Calculated properties

gold(I) iodide (Cmcm, no. 63); BEEF-vdW (remark: doubtful: it relaxed to a cell whose proportions differ from the given one's by over 8%); energy of formation -0.24 eV/atom; vs experiment: AuI (P42/ncm): formation enthalpy 0.2 kcal/mol (298 K)
CdSr4S5 (I4/mmm, no. 139); r²SCAN; energy of formation -2.07 eV/atom
ZnPd4La (F-43m, no. 216); RPA@r2SCAN; energy of formation -0.64 eV/atom
RhCoRu6 (Pm-3, no. 200); GGA-PBEsol; energy of formation 0.40 eV/atom
Al2InBSb4 (P-4m2, no. 115); MS-PBEl (remark: doubtful: it includes the strain energy of another functional's geometry); energy of formation 0.12 eV/atom
SrNa4Te2F2 (P4/mmm, no. 123); LDA (remark: doubtful: it includes the strain energy of another functional's geometry); energy of formation -1.64 eV/atom
B2 MnNi; r²SCAN; energy of formation -0.31 eV/atom
Ni5Ge (Cmmm, no. 65); r²SCAN (remark: doubtful: it includes the strain energy of another functional's geometry); energy of formation -0.14 eV/atom
Ni7Ta (P-6m2, no. 187); r²SCAN; energy of formation -0.09 eV/atom
TiMoWO9 (P4mm); HSE; energy of formation -1.82 eV/atom
ScTi4Tl5 (P4/mmm); GGA-PBEsol; energy of formation -0.03 eV/atom
CuScTe2 (R-3m, no. 166); HSE; energy of formation -0.85 eV/atom
YZrSbO6 (P312); WC (remark: doubtful: it includes the strain energy of another functional's geometry); energy of formation -2.68 eV/atom
ordered Zr0.5Hf0.5N (P3m1, no. 156); GGA-PBEsol; energy of formation -1.98 eV/atom
ordered Hf0.75Ti0.25P (P3m1, no. 156); GGA-PBEsol; energy of formation -1.34 eV/atom
Pt3CuAl3 (R3m); SevenNet-0 (machine-learned potential); energy of formation -0.36 eV/atom
Ag4Pt5 (I4/m, no. 87); GGA-PBEsol; energy of formation 0.02 eV/atom
ordered TaW0.25Mo0.75 (Fmmm, no. 69); GGA-PBEsol; energy of formation -0.17 eV/atom
MoCs2Cl4IBr (I4mm, no. 107); GGA-PBEsol; energy of formation -1.39 eV/atom
Au5Ta (P-62m, no. 189); PET-OMat-S (machine-learned potential); energy of formation -0.06 eV/atom
Ni2PtFeCo2 (P4mm, no. 99); r²SCAN; energy of formation -0.06 eV/atom
MgPb2ZnSe4 (I-4); GGA-PBEsol; energy of formation -0.57 eV/atom
Hf4GaGeSi2 (P-6m2); OFR2; energy of formation -0.47 eV/atom
Sn2Ge2SeTe3 (Cm, no. 8); WC (remark: doubtful: it includes the strain energy of another functional's geometry); energy of formation -0.22 eV/atom
HfSn2Cl8 (C2/m, no. 12); r2SCAN+rVV10 (remark: doubtful: it includes the strain energy of another functional's geometry); energy of formation -1.62 eV/atom
MgPd2Zn (Pm-3m); HSE (remark: doubtful: it includes the strain energy of another functional's geometry); energy of formation -0.80 eV/atom
YCaSe2 (P4/mmm, no. 123); GGA-PBEsol; energy of formation -1.94 eV/atom
Ga2PtLa (Cmmm, no. 65); r²SCAN; energy of formation -0.98 eV/atom
ordered Cd0.5Zn0.5Pd (Fm-3m, no. 225); MACE-MPA-0 (machine-learned potential); energy of formation -0.44 eV/atom
Cs2ScBr5 (P4/mmm); BLYP; energy of formation -1.92 eV/atom
Sr3SiS (Pm-3m, no. 221); GGA-PBEsol; energy of formation -0.79 eV/atom
CdGeO3 (R-3c); GGA-PBEsol; energy of formation -1.44 eV/atom